DFT results

DFT (r2SCAN) gives tetragonal Al4TiCa (space group P4/nmm) a mean atomic volume of 20.9 A^3/atom. DFT (r2SCAN) gives hexagonal Hf5Zn2N4 (space group P63/mmc) a mass density of 12.21 g/cm^3, a cohesive energy (E_coh) of 6.32 eV atom⁻¹ and a density of states at the Fermi level of 0.28 per eV per atom.